{"formula": "tetragonal perovskite TiBaO3", "case": "under 2 GPa", "xc": "PET-OMAD-S (machine-learned potential)", "wavenumber of the lowest-lying optical phonon at the Brillouin zone centre (negative if imaginary) [cm⁻¹]": -107.4}
{"formula": "WCoGe", "sg": "P3112", "xc": "MACE-MPA-0 (machine-learned potential)", "wavenumber of the lowest-lying optical phonon at the Brillouin zone centre (negative if imaginary) [cm⁻¹]": 55.46}
{"formula": "In3GaN3As", "sg": "P3m1", "case": "+4.5% shear strain between [0001] and [11-20]", "xc": "GFN1-xTB (tight binding)", "wavenumber of the lowest-lying optical phonon at the Brillouin zone centre (negative if imaginary) [cm⁻¹]": 24.47}
{"formula": "MoSeTe", "case": "sheet, +1.5% biaxial strain in its plane", "xc": "DFT (LDA)", "wavenumber of the lowest-lying optical phonon at the Brillouin zone centre (negative if imaginary) [cm⁻¹]": 138.6}